Relaxed structures from a DFT study of Te on As's site at the As core of the Frank partial of vacancy type in GaAs (F-43m)

They can include metastable forms and reference structures, such as a clean host or a free molecule. Learned potentials proposed many of the starting structures, and made any amorphous part.

The defect in the dipole's cell (As307Ga308Te, charge -1), relaxed in r2SCAN:
616
Lattice="21.3215 -21.2769 -1.8854 20.0624 21.2769 1.9412 0 0 16.0337" pbc="T T T"
As 23.969 -11.877 0.049
Ga 26.288 -11.042 0.029
As 26.292 -8.583 0.033
Ga 28.539 -7.618 0.008
As 33.068 -7.46 0.033
Ga 7.865 -6.624 0.049
As 28.514 -5.209 0.022
Ga 24.011 -4.543 0.041
As 7.916 -4.165 0.046
Ga 30.557 -3.883 0.035
As 35.276 -3.738 0.05
Ga 3.357 -2.955 0.028
As 24.108 -2.109 0.04
Ga 29.547 -1.7 0.034
Ga 26.369 -1.222 0.022
As 3.496 -0.47 0.028
As 37.701 -0.357 0.048
As 19.102 -18.344 0.089
Ga 21.49 -17.582 0.092
As 21.582 -15.119 0.07
Ga 23.941 -14.341 0.058
Ga 16.945 -14.098 0.075
As 17.001 -11.633 0.068
Ga 19.347 -10.946 0.063
Ga 12.427 -10.381 0.061
As 19.38 -8.497 0.061
As 12.437 -7.925 0.065
Ga 21.701 -7.752 0.052
Ga 14.806 -7.372 0.053
Ga 35.27 -6.266 0.052
As 21.711 -5.307 0.053
As 14.832 -4.941 0.051
Ga 17.179 -4.32 0.06
Ga 10.258 -3.503 0.115
Ga 37.634 -2.853 0.055
As 17.231 -1.901 0.069
Ga 19.548 -1.17 0.055
Ga 8.448 0.153 0.061
Ga 14.976 2.131 0.229
Ga 12.59 -0.608 0.254
As 10.334 -1.199 0.833
As 12.64 1.777 0.876
Ga 9.473 7.559 1.788
As 7.355 6.182 1.942
As 14.091 7.652 1.926
As 9.532 10.02 1.878
Ga 11.682 11.327 1.913
Ga 27.457 -14.291 2.036
As 27.471 -11.788 2.042
Ga 29.686 -10.628 2.016
As 29.76 -8.163 2.032
Ga 25.152 -7.766 2.039
Ga 31.891 -6.789 2.04
As 25.155 -5.315 2.041
Ga 27.414 -4.387 2.026
As 31.887 -4.278 2.041
As 4.491 -3.837 2.036
Ga 6.873 -3.14 2.033
Ga 34.051 -2.938 2.046
As 27.735 -1.956 2.028
Ga 22.994 -1.247 2.044
As 7.045 -0.627 2.032
As 34.058 -0.308 2.038
Ga 4.746 0.314 2.046
Ga 38.948 0.452 2.046
Ga 31.872 0.995 2.028
As 22.995 1.181 2.046
Ga 25.301 1.957 2.033
As 4.957 2.817 2.013
As 32.154 3.478 2.02
Ga 7.379 3.6 2.017
Ga 34.539 4.032 2.022
As 25.305 4.364 2.023
As 18.545 4.528 2.044
Ga 27.648 4.934 2.02
Ga 20.83 5.307 2.027
As 34.651 6.518 2.01
As 27.726 7.367 2.004
As 20.848 7.747 1.992
Ga 30.104 7.873 2.006
Ga 23.16 8.486 1.996
Ga 16.335 8.582 1.963
As 30.124 10.329 1.998
As 23.188 10.928 1.982
As 16.305 11.025 1.95
Ga 25.527 11.613 1.989
Ga 18.61 11.867 1.964
As 25.563 14.058 1.981
As 18.635 14.323 1.954
Ga 20.975 15.107 1.965
As 21.044 17.566 1.955
As 22.67 -18.407 2.104
Ga 17.933 -17.491 2.091
As 25.113 -15.146 2.069
As 18.061 -15.012 2.077
Ga 20.422 -14.277 2.074
As 20.48 -11.814 2.065
As 13.545 -11.327 2.058
Ga 22.815 -11.044 2.054
Ga 15.897 -10.708 2.07
As 22.843 -8.586 2.051
As 15.92 -8.258 2.067
As 8.969 -7.565 2.055
Ga 18.267 -7.616 2.063
Ga 11.337 -7.002 2.084
As 18.292 -5.18 2.065
As 11.356 -4.561 2.092
Ga 20.606 -4.45 2.057
Ga 13.741 -4.109 2.081
As 20.685 -2.013 2.053
As 13.802 -1.717 2.109
Ga 16.143 -1.085 2.105
As 16.275 1.313 2.101
Ga 18.531 2.098 2.068
Ga 13.995 5.255 2.124
As 11.573 4.737 2.53
As 12.752 1.496 3.384
As 10.849 6.874 3.665
Ga 12.893 8.273 3.907
As 12.889 10.707 3.925
As 15.145 14.247 3.944
As 17.499 17.598 3.947
As 19.966 20.877 3.94
Ga 26.273 -11.038 4.045
As 26.281 -8.579 4.047
Ga 28.514 -7.584 4.029
As 33.072 -7.472 4.043
As 28.499 -5.186 4.039
Ga 24.016 -4.545 4.047
As 7.905 -4.154 4.05
Ga 30.554 -3.881 4.043
As 35.275 -3.739 4.048
Ga 3.34 -2.96 4.029
As 24.113 -2.111 4.047
Ga 29.544 -1.697 4.018
Ga 26.375 -1.227 4.041
As 3.449 -0.475 4.017
As 37.697 -0.355 4.046
Ga 1.129 0.397 4.007
As 30.535 0.5 4.038
Ga 35.352 0.513 4.032
As 26.405 1.153 4.045
Ga 15.043 2.105 4.03
As 8.554 2.595 4.039
As 35.613 3.045 4.028
Ga 3.745 3.653 3.994
As 28.738 4.122 4.043
As 21.92 4.456 4.038
Ga 31.125 4.484 4.037
Ga 24.225 5.197 4.043
Ga 17.432 5.345 4.046
As 31.211 6.942 4.016
Ga 33.574 7.489 4.013
As 24.273 7.626 4.001
As 17.438 7.778 3.987
Ga 26.612 8.281 3.987
Ga 19.733 8.586 3.998
As 26.641 10.713 3.986
As 19.746 11.034 3.975
Ga 29.014 11.259 4.001
Ga 15.127 11.768 3.953
Ga 22.072 11.798 3.983
As 22.114 14.253 3.973
Ga 24.467 14.972 3.984
Ga 17.463 15.128 3.956
Ga 19.869 18.4 3.955
As 19.096 -18.343 4.101
Ga 21.484 -17.581 4.104
As 21.575 -15.117 4.084
Ga 23.931 -14.338 4.073
Ga 16.944 -14.106 4.079
As 23.958 -11.873 4.063
As 17.003 -11.642 4.069
Ga 19.348 -10.95 4.069
Ga 12.445 -10.409 4.065
As 19.383 -8.5 4.063
As 12.466 -7.968 4.059
Ga 21.705 -7.755 4.057
Ga 14.822 -7.371 4.088
Ga 7.862 -6.624 4.053
Ga 35.271 -6.267 4.057
As 21.716 -5.31 4.056
As 14.853 -4.938 4.102
Ga 17.2 -4.328 4.083
Ga 10.284 -3.647 4.144
Ga 37.631 -2.852 4.06
As 17.286 -1.911 4.09
Ga 19.587 -1.166 4.068
Ga 12.709 -0.799 4.115
Ga 8.227 0.081 4.106
As 19.575 1.266 4.095
Ga 21.87 2.022 4.052
As 15.173 4.5 4.086
Ga 11.03 3.082 4.246
As 10.349 -1.232 4.783
Ga 28.617 1.831 4.8
Ga 9.556 7.321 5.785
As 9.596 9.872 5.834
As 7.346 6.139 5.899
As 13.993 7.518 5.939
Ga 11.682 11.306 5.926
Ga 27.49 -14.311 6.042
As 27.485 -11.804 6.035
Ga 29.715 -10.671 5.958
As 29.772 -8.192 6.006
Ga 31.889 -6.786 6.039
Ga 27.409 -4.378 6.047
As 31.888 -4.272 6.047
As 4.47 -3.846 6.038
As 27.748 -1.95 6.046
As 34.124 -0.337 6.048
Ga 4.655 0.332 6.025
Ga 31.934 0.874 6.039
Ga 25.231 1.916 6.04
As 4.945 2.817 5.998
As 32.152 3.414 6.029
Ga 7.378 3.583 6.01
Ga 34.525 4.021 6.03
As 25.347 4.345 6.028
Ga 27.674 5.065 6.025
Ga 20.811 5.294 6.042
As 34.65 6.507 6.018
As 27.711 7.461 6.011
As 20.858 7.736 5.998
Ga 30.106 7.888 6.015
Ga 16.247 8.511 5.98
Ga 23.169 8.485 6.003
As 30.134 10.338 6.006
As 23.188 10.926 5.989
As 16.279 10.976 5.962
Ga 25.533 11.592 5.996
Ga 18.587 11.841 5.975
As 25.564 14.043 5.988
As 18.621 14.304 5.964
Ga 20.963 15.095 5.972
As 21.03 17.557 5.964
As 22.678 -18.406 6.11
Ga 17.93 -17.488 6.102
As 25.13 -15.146 6.071
As 18.056 -15.008 6.09
Ga 20.417 -14.275 6.087
As 20.475 -11.811 6.078
As 13.549 -11.342 6.072
Ga 22.81 -11.04 6.069
Ga 15.904 -10.736 6.077
As 22.838 -8.582 6.066
As 15.939 -8.295 6.073
Ga 25.147 -7.76 6.053
As 8.975 -7.568 6.058
Ga 18.279 -7.633 6.074
Ga 11.363 -7.092 6.071
As 25.151 -5.31 6.055
As 18.31 -5.201 6.076
As 11.412 -4.666 6.07
Ga 20.618 -4.462 6.066
Ga 13.746 -4.007 6.099
Ga 6.844 -3.163 6.056
Ga 34.067 -2.952 6.054
As 20.698 -2.029 6.067
As 13.848 -1.561 6.143
Ga 22.998 -1.258 6.056
Ga 16.202 -1.037 6.089
As 6.919 -0.636 6.072
Ga 38.931 0.453 6.057
As 22.956 1.169 6.052
As 16.065 1.366 6.136
Ga 18.395 2.107 6.081
As 18.512 4.535 6.07
Ga 13.896 5.067 6.071
As 12.107 3.427 6.382
As 10.378 -1.198 7.346
Ga 28.616 1.831 7.273
As 10.702 6.855 7.843
Ga 12.826 8.194 7.935
As 12.871 10.658 7.935
Ga 26.287 -11.042 8.046
As 26.29 -8.583 8.05
Ga 28.538 -7.617 8.025
As 33.067 -7.46 8.049
As 28.512 -5.208 8.039
Ga 10.287 -3.627 7.977
Ga 3.34 -2.958 8.039
Ga 26.371 -1.223 8.044
As 3.435 -0.472 8.028
Ga 8.313 0.181 7.971
Ga 1.119 0.399 8.018
As 30.534 0.5 8.038
As 26.405 1.156 8.036
As 8.579 2.811 8.046
As 35.611 3.045 8.039
Ga 3.759 3.655 7.999
As 28.736 4.125 8.013
As 21.929 4.454 8.04
Ga 31.124 4.482 8.018
Ga 24.231 5.196 8.015
As 31.212 6.938 8.016
Ga 33.576 7.479 8.021
As 24.272 7.625 8.012
As 17.447 7.778 7.981
Ga 26.611 8.278 8.032
Ga 19.74 8.584 7.992
As 26.641 10.71 8.011
As 19.747 11.032 7.98
Ga 29.014 11.254 8.009
Ga 15.106 11.752 7.957
Ga 22.072 11.795 7.989
As 15.135 14.239 7.951
As 22.109 14.249 7.979
Ga 24.461 14.963 7.985
Ga 17.455 15.124 7.963
As 17.491 17.595 7.955
Ga 19.861 18.4 7.963
As 19.949 20.878 7.952
As 19.101 -18.343 8.108
Ga 21.489 -17.581 8.111
As 21.581 -15.118 8.089
Ga 23.94 -14.341 8.077
Ga 16.945 -14.1 8.095
As 23.968 -11.876 8.067
As 17.002 -11.636 8.091
Ga 19.347 -10.947 8.085
Ga 12.44 -10.431 8.08
As 19.382 -8.498 8.085
As 12.468 -7.991 8.074
Ga 21.702 -7.752 8.073
Ga 14.827 -7.397 8.068
Ga 7.87 -6.633 8.061
Ga 35.269 -6.266 8.069
As 21.713 -5.307 8.076
As 14.866 -4.968 8.065
Ga 24.012 -4.542 8.062
Ga 17.208 -4.334 8.077
As 7.916 -4.162 8.052
Ga 30.556 -3.883 8.052
As 35.274 -3.738 8.067
Ga 37.631 -2.852 8.073
As 24.11 -2.108 8.065
As 17.292 -1.917 8.081
Ga 29.545 -1.699 8.05
Ga 19.593 -1.172 8.075
Ga 12.698 -0.605 8.127
As 37.699 -0.356 8.071
Ga 35.353 0.514 8.064
As 19.583 1.26 8.052
Ga 21.875 2.019 8.055
As 15.115 4.514 8.115
Ga 17.388 5.347 8.079
Ga 14.963 2.108 8.236
Ga 10.724 4.341 8.155
As 12.617 1.729 8.911
Ga 9.473 7.561 9.804
As 14.091 7.651 9.94
As 9.531 10.021 9.894
Ga 11.682 11.327 9.929
Ga 29.686 -10.628 10.033
As 29.76 -8.164 10.049
Ga 11.342 -7.04 10.045
As 11.375 -4.599 10.009
Ga 27.413 -4.387 10.045
As 4.487 -3.837 10.044
Ga 6.869 -3.155 10.045
As 27.735 -1.956 10.05
As 13.822 -1.735 10.039
As 7.012 -0.626 9.986
Ga 4.712 0.324 10
Ga 31.872 0.995 10.047
As 4.947 2.822 10.019
As 32.154 3.477 10.038
Ga 7.364 3.616 10.022
Ga 34.539 4.031 10.043
As 25.303 4.362 10.04
Ga 27.647 4.929 10.036
Ga 20.831 5.307 10.042
As 7.35 6.189 9.951
As 34.651 6.516 10.034
As 27.724 7.361 10.02
As 20.848 7.747 10.009
Ga 30.102 7.865 10.022
Ga 23.161 8.485 10.013
Ga 16.335 8.581 9.978
As 30.126 10.319 10.013
As 23.188 10.927 9.998
As 16.304 11.023 9.966
Ga 25.528 11.61 10.003
Ga 18.609 11.865 9.98
As 25.565 14.056 9.992
As 18.63 14.32 9.97
Ga 20.97 15.103 9.98
As 21.032 17.562 9.972
As 22.678 -18.408 10.121
Ga 17.934 -17.491 10.111
As 25.116 -15.15 10.087
As 18.062 -15.012 10.098
Ga 20.423 -14.278 10.095
Ga 27.458 -14.291 10.054
As 20.48 -11.815 10.086
As 27.472 -11.788 10.058
As 13.545 -11.328 10.096
Ga 22.816 -11.045 10.074
Ga 15.898 -10.711 10.093
As 22.843 -8.587 10.072
As 15.921 -8.261 10.097
Ga 25.152 -7.767 10.058
As 8.968 -7.573 10.067
Ga 18.268 -7.617 10.089
Ga 31.891 -6.789 10.058
As 25.155 -5.316 10.061
As 18.293 -5.18 10.096
Ga 20.607 -4.449 10.082
As 31.888 -4.278 10.057
Ga 13.762 -4.13 10.075
Ga 34.051 -2.937 10.064
As 20.683 -2.013 10.092
Ga 22.992 -1.248 10.072
Ga 16.164 -1.087 10.075
As 34.059 -0.307 10.058
Ga 38.948 0.453 10.072
As 22.995 1.18 10.063
As 16.281 1.313 10.106
Ga 25.3 1.955 10.05
Ga 18.538 2.098 10.076
As 18.547 4.528 10.059
Ga 13.997 5.256 10.139
As 11.572 4.735 10.546
Te 10.31 -1.209 11.395
As 12.808 1.522 11.416
As 10.847 6.871 11.681
Ga 12.894 8.271 11.923
As 12.889 10.706 11.941
Ga 28.515 -7.585 12.046
Ga 10.268 -3.758 12.041
Ga 3.355 -2.954 12.048
Ga 29.545 -1.698 12.035
As 3.508 -0.471 12.039
Ga 1.167 0.394 12.028
Ga 15.088 2.139 12.045
As 35.614 3.045 12.05
Ga 3.751 3.646 12.017
As 31.211 6.941 12.034
Ga 33.574 7.489 12.041
As 24.271 7.624 12.018
As 17.444 7.789 12.004
Ga 26.61 8.277 12.003
Ga 19.739 8.592 12.015
As 26.639 10.709 12.001
As 19.748 11.039 11.992
Ga 29.013 11.25 12.013
Ga 15.127 11.768 11.969
Ga 22.074 11.8 11.999
As 15.145 14.247 11.96
As 22.114 14.255 11.987
Ga 24.467 14.969 11.995
Ga 17.463 15.129 11.973
As 17.498 17.598 11.965
Ga 19.868 18.401 11.975
As 19.966 20.878 11.973
As 19.103 -18.344 12.118
Ga 21.493 -17.585 12.124
As 21.58 -15.121 12.102
Ga 23.937 -14.343 12.093
Ga 16.944 -14.104 12.099
As 23.961 -11.877 12.081
As 17.001 -11.639 12.092
Ga 26.275 -11.041 12.064
Ga 19.347 -10.949 12.089
Ga 12.434 -10.372 12.091
As 26.283 -8.581 12.065
As 19.382 -8.499 12.088
As 12.439 -7.915 12.087
Ga 21.704 -7.754 12.077
As 33.073 -7.472 12.06
Ga 14.807 -7.359 12.107
Ga 7.848 -6.647 12.07
Ga 35.272 -6.267 12.074
As 21.714 -5.309 12.08
As 28.501 -5.186 12.056
As 14.829 -4.922 12.129
Ga 24.015 -4.545 12.067
Ga 17.181 -4.316 12.103
As 7.883 -4.181 12.065
Ga 30.555 -3.88 12.06
As 35.276 -3.739 12.066
Ga 37.633 -2.852 12.079
As 24.11 -2.111 12.072
As 17.225 -1.897 12.119
Ga 19.545 -1.164 12.093
Ga 26.372 -1.228 12.062
Ga 12.82 -0.792 12.058
As 37.7 -0.355 12.07
Ga 8.11 0.178 12.062
As 30.533 0.501 12.055
Ga 35.354 0.514 12.053
As 26.402 1.152 12.064
As 19.568 1.267 12.111
Ga 21.865 2.019 12.068
As 8.541 2.646 12.05
As 28.737 4.121 12.06
As 15.189 4.527 12.102
As 21.918 4.454 12.054
Ga 31.124 4.484 12.054
Ga 24.223 5.194 12.06
Ga 17.447 5.359 12.063
Ga 11.041 3.08 12.266
Ga 28.615 1.831 12.817
Ga 9.559 7.323 13.809
As 7.347 6.15 13.92
As 9.598 9.873 13.851
Ga 11.684 11.306 13.943
Ga 29.716 -10.672 13.977
As 29.774 -8.192 14.022
As 4.964 2.811 14.019
As 32.152 3.415 14.047
Ga 7.382 3.601 14.05
As 25.345 4.345 14.046
Ga 27.673 5.067 14.042
As 34.649 6.51 14.043
As 13.995 7.525 13.957
As 27.711 7.464 14.029
As 20.858 7.735 14.016
Ga 30.107 7.891 14.032
Ga 16.249 8.517 13.998
Ga 23.168 8.483 14.02
As 30.132 10.343 14.023
As 23.186 10.923 14.006
As 16.281 10.98 13.979
Ga 25.529 11.585 14.012
Ga 18.59 11.846 13.992
As 25.552 14.035 14.002
As 18.625 14.308 13.981
Ga 20.969 15.1 13.99
As 21.041 17.562 13.98
As 22.69 -18.408 14.129
Ga 17.932 -17.489 14.118
As 25.136 -15.152 14.09
As 18.058 -15.009 14.106
Ga 20.419 -14.276 14.102
Ga 27.494 -14.312 14.067
As 20.477 -11.813 14.094
As 27.487 -11.805 14.055
As 13.539 -11.316 14.093
Ga 22.812 -11.042 14.085
Ga 15.898 -10.723 14.095
As 22.841 -8.584 14.082
As 15.924 -8.28 14.094
Ga 25.149 -7.762 14.07
As 8.968 -7.557 14.079
Ga 18.268 -7.624 14.092
Ga 11.332 -6.975 14.097
Ga 31.89 -6.787 14.056
As 25.154 -5.311 14.072
As 18.292 -5.19 14.096
As 11.337 -4.514 14.125
Ga 20.604 -4.459 14.084
Ga 27.411 -4.379 14.064
As 31.889 -4.273 14.063
Ga 13.701 -3.973 14.118
As 4.49 -3.836 14.055
Ga 6.874 -3.162 14.085
Ga 34.068 -2.953 14.071
As 20.671 -2.025 14.087
As 27.75 -1.95 14.063
Ga 22.979 -1.257 14.073
Ga 16.092 -1.026 14.119
As 7.056 -0.642 14.125
As 34.122 -0.338 14.065
Ga 4.751 0.314 14.06
Ga 38.949 0.452 14.075
Ga 31.932 0.874 14.056
As 22.95 1.17 14.07
Ga 25.227 1.916 14.057
Ga 18.393 2.105 14.101
Ga 34.525 4.022 14.051
As 18.513 4.535 14.088
Ga 13.906 5.075 14.091
Ga 20.811 5.292 14.06
As 13.703 -1.526 14.209
As 16.06 1.379 14.159
As 12.114 3.438 14.4
Ga 28.615 1.833 15.29
As 10.706 6.849 15.862
Ga 1.162 0.394 16.036
Ga 3.772 3.645 16.023
As 28.736 4.128 16.029
Ga 31.124 4.486 16.035
Ga 24.23 5.197 16.033
As 31.21 6.943 16.034
Ga 33.571 7.497 16.039
As 24.273 7.627 16.03
As 17.453 7.789 15.999
Ga 12.826 8.193 15.955
Ga 26.613 8.284 16.05
Ga 19.745 8.591 16.009
As 12.872 10.658 15.953
As 26.643 10.717 16.029
As 19.751 11.038 15.997
Ga 29.017 11.263 16.027
Ga 15.107 11.753 15.975
Ga 22.076 11.801 16.007
As 15.138 14.241 15.969
As 22.116 14.255 15.997
Ga 24.469 14.971 16.005
Ga 17.459 15.126 15.981
As 17.499 17.598 15.972
Ga 19.873 18.401 15.981
As 19.977 20.878 15.972
As 30.532 0.501 16.054
Ga 35.354 0.513 16.078
As 26.403 1.158 16.052
As 19.575 1.262 16.074
Ga 21.87 2.018 16.075
As 8.595 2.814 16.072
As 35.614 3.044 16.055
As 15.129 4.533 16.134
As 21.928 4.453 16.059
Ga 17.398 5.36 16.096
Ga 10.717 4.33 16.179
